Within HSE06, a complex of a substitutional Ti impurity at the Zr site and the O vacancy in baddeleyite (zirconia) (charge +1, spin 1/2, on the O site with 3 Zr at a mean 2.09 Å, about C1 symmetry, nucleus: Zr with 6 O at 2.00 to 2.25 Å, 3.59 Å from the atom with the most spin) (remark: hardly checked against measurements for such a metal; the isotropic part is numerically unsure by about 3 MHz; the isotropic part lacks core polarization) is found to have an a_iso(⁹¹Zr) of 5.25 MHz.